{"formula": "MoGa5", "sg": "C2/c", "xc": "HISS", "average DOS within approximately ±0.4 eV of the Fermi level [states/eV per atom]": 0.202}
{"formula": "MgYSc2Zn4", "sg": "R-3m, No. 166", "xc": "r2SCAN", "average DOS within approximately ±0.4 eV of the Fermi level [states/eV per atom]": 0.598}
{"formula": "ZrNi4Ag", "sg": "F-43m", "case": "neutral Ag-on-Ni antisite, 24-atom cell", "xc": "r2SCAN+rVV10", "average DOS within approximately ±0.4 eV of the Fermi level [states/eV per atom]": 0.630}
{"formula": "Ba2Fe2OSe2F2", "sg": "I4/mmm, No. 139", "case": "neutral F vacancy (V_F), supercell size: 36 atoms", "xc": "PBEsol", "average DOS within approximately ±0.4 eV of the Fermi level [states/eV per atom]": 0.384, "degree of spin polarisation around EF [%]": -54.98, "net spin magnetisation per cell [Bohr magnetons]": 30.92, "highest spin moment of any atom [Bohr magnetons]": 3.250}
{"formula": "Pd2TeSe6", "sg": "P-31m, No. 162", "xc": "TM", "average DOS within approximately ±0.4 eV of the Fermi level [states/eV per atom]": 0.480}
{"formula": "SrMg2PtIn", "sg": "I4mm", "case": "neutral Sr vacancy, 25-atom cell", "xc": "vdW-DF2", "average DOS within approximately ±0.4 eV of the Fermi level [states/eV per atom]": 0.484}
{"formula": "L21 TiCu2Al", "case": "Hf atom occupying a Ti lattice site (Hf_Ti), sublattice concentration 1/8", "xc": "r2SCAN+SOC", "average DOS within approximately ±0.4 eV of the Fermi level [states/eV per atom]": 0.407}
{"formula": "Sr2Sn2ZnCdSb4", "sg": "Cm", "xc": "PBEsol", "average DOS within approximately ±0.4 eV of the Fermi level [states/eV per atom]": 0.196, "ΔH_mix relative to SrSnZnSb2 (Cmc21) and SrSnCdSb2 (Cmc21) [meV per atom]": 3.097}
{"formula": "MgTi5Ni6", "sg": "C2/m", "case": "neutral Ti vacancy (site 1 of 3), 24-atom cell", "xc": "PBEsol", "average DOS within approximately ±0.4 eV of the Fermi level [states/eV per atom]": 0.921}
{"formula": "ordered LaAl0.5In0.5O", "sg": "P4mm, No. 99", "xc": "vdW-DF-C09", "average DOS within approximately ±0.4 eV of the Fermi level [states/eV per atom]": 0.451}
{"formula": "Rh2Al5", "sg": "P63/mmc", "case": "Mg substituting for Al (next to 8 Al and 4 Rh), 1 in 20", "xc": "HSE06", "average DOS within approximately ±0.4 eV of the Fermi level [states/eV per atom]": 0.186}
{"formula": "Nb3S4", "sg": "P63/m", "case": "P substituting for S (6-fold site), 1 in 16", "xc": "HSE12s", "average DOS within approximately ±0.4 eV of the Fermi level [states/eV per atom]": 0.280}
{"formula": "Ti3Ni", "sg": "Imm2, No. 44", "case": "Al atom occupying a Ni lattice site (Al_Ni), 20% Al-doped", "xc": "PBEsol", "average DOS within approximately ±0.4 eV of the Fermi level [states/eV per atom]": 1.185}
{"formula": "LuNiIn", "sg": "P-62m, No. 189", "xc": "WC", "average DOS within approximately ±0.4 eV of the Fermi level [states/eV per atom]": 0.662}
{"formula": "AgCu2Al", "sg": "Pm, No. 6", "case": "Au atom occupying an Ag lattice site (Au_Ag) (next to 2 Ag, 5 Al and 5 Cu), 12.5% Au-doped", "xc": "PBEsol", "average DOS within approximately ±0.4 eV of the Fermi level [states/eV per atom]": 0.281}
{"formula": "HfTi2Cr2N5", "sg": "R3m, No. 160", "case": "Zr atom occupying a Ti lattice site (Zr_Ti) (site 1 of 2), sublattice concentration 1/8", "xc": "PBEsol", "average DOS within approximately ±0.4 eV of the Fermi level [states/eV per atom]": 0.461, "degree of spin polarisation around EF [%]": 22.19, "net spin magnetisation per cell [Bohr magnetons]": 18.94, "highest spin moment of any atom [Bohr magnetons]": 2.194}
{"formula": "CsYbS2", "sg": "P63/mmc", "case": "Cl substituting for S, 1 in 16", "xc": "SOGGA", "average DOS within approximately ±0.4 eV of the Fermi level [states/eV per atom]": 0.175}
{"formula": "Sc5ZrRu6", "sg": "C2/m, No. 12", "case": "Ti atom occupying a Sc lattice site (Ti_Sc) (site 3 of 3), sublattice concentration 1/10", "xc": "HSE06", "average DOS within approximately ±0.4 eV of the Fermi level [states/eV per atom]": 0.474}
{"formula": "Pt7Cu", "sg": "Fm-3m, No. 225", "xc": "PBEsol+SOC", "average DOS within approximately ±0.4 eV of the Fermi level [states/eV per atom]": 1.131}
{"formula": "Au3Ag7Zn", "sg": "P3, No. 143", "case": "Li atom occupying an Au lattice site (Li_Au), sublattice concentration 1/9", "xc": "r2SCAN+D3(BJ)-ATM", "remark": "doubtful", "average DOS within approximately ±0.4 eV of the Fermi level [states/eV per atom]": 0.244}
{"formula": "MoMnGaC", "sg": "P6_3mc, No. 186", "case": "neutral Mo vacancy (V_Mo), supercell size: 32 atoms", "xc": "PBEsol", "average DOS within approximately ±0.4 eV of the Fermi level [states/eV per atom]": 0.544, "degree of spin polarisation around EF [%]": -12.63, "net spin magnetisation per cell [Bohr magnetons]": 15.06, "highest spin moment of any atom [Bohr magnetons]": 1.871}
{"formula": "MgY3N", "sg": "Pm-3m", "case": "neutral Y vacancy, 40-atom cell", "xc": "HSE06", "average DOS within approximately ±0.4 eV of the Fermi level [states/eV per atom]": 0.638}
{"formula": "Ba3In2Ge4", "sg": "C2/m, No. 12", "case": "Ga atom occupying a Ge lattice site (Ga_Ge) (next to 3 In), sublattice concentration 1/12", "xc": "r2SCAN", "average DOS within approximately ±0.4 eV of the Fermi level [states/eV per atom]": 0.243}
{"formula": "ordered BaSn0.5Ge0.5", "sg": "P2_1/m, No. 11", "case": "neutral Ba vacancy (V_Ba) (next to 8 Ba, 3 Ge and 4 Sn), supercell size: 32 atoms", "xc": "HSE06", "average DOS within approximately ±0.4 eV of the Fermi level [states/eV per atom]": 0.237}
{"formula": "FeAuSb4", "sg": "P2_1/c, No. 14", "xc": "HSE06", "average DOS within approximately ±0.4 eV of the Fermi level [states/eV per atom]": 0.373}
{"formula": "Ti3TaC2N2", "sg": "R-3m, No. 166", "case": "Zr atom occupying a Ta lattice site (Zr_Ta), sublattice concentration 1/4", "xc": "HSE06", "average DOS within approximately ±0.4 eV of the Fermi level [states/eV per atom]": 0.288}
{"formula": "PtSbS", "sg": "P213", "case": "neutral Sb vacancy, 24-atom cell", "xc": "PBEsol", "average DOS within approximately ±0.4 eV of the Fermi level [states/eV per atom]": 0.455}
{"formula": "Zr4NbNi5Sn5", "sg": "R3m", "case": "Cd substituting for Sn (site 5 of 5), 1 in 15", "xc": "r2SCAN+SOC", "average DOS within approximately ±0.4 eV of the Fermi level [states/eV per atom]": 0.243}
{"formula": "ordered Sn0.25Si0.75", "sg": "P3m1, No. 156", "case": "neutral Si vacancy (V_Si) (site 4 of 9), supercell size: 36 atoms", "xc": "PBEsol", "average DOS within approximately ±0.4 eV of the Fermi level [states/eV per atom]": 0.206}
{"formula": "mitrofanovite Pt3Te4", "case": "Li atom occupying a Pt lattice site (Li_Pt) (next to 3 Pt and 3 Te), sublattice concentration 1/12", "xc": "r2SCAN+SOC", "average DOS within approximately ±0.4 eV of the Fermi level [states/eV per atom]": 0.363}
{"formula": "Sc10Ga3Bi3", "sg": "P-62m", "case": "neutral Bi vacancy, 32-atom cell", "xc": "r2SCAN+rVV10", "average DOS within approximately ±0.4 eV of the Fermi level [states/eV per atom]": 0.776}
{"formula": "RhPtSi", "sg": "F-43m", "case": "Fe substituting for Pt, 1 in 8", "xc": "r2SCAN", "average DOS within approximately ±0.4 eV of the Fermi level [states/eV per atom]": 0.339, "degree of spin polarisation around EF [%]": -17.22, "net spin magnetisation per cell [Bohr magnetons]": 3.416, "highest spin moment of any atom [Bohr magnetons]": 3.050}